Simulation summary

compound & case & method & remark & number of the slab's bonds left broken (between the atoms that remain, after relaxing) & number of new bonds in the slab (between the atoms that remain, after relaxing) \\
\hline
Br-Si(100)(2×1) with one Si-Br bond on each dimer atom & one impact of a neutral 75 eV Ar atom, incidence 0° from the normal, target 0.1 Å from the outermost atom, Br, straight path 0.10 Å from Br elevated 2.1 Å above the top and 0.70 Å from Si at the top, T$_{slab}$ = 0 K & r2SCAN molecular dynamics & not checked against measurements; the slab is thin for this impact; not converged with the k-mesh; one trajectory, not a mean & 20 & 24 \\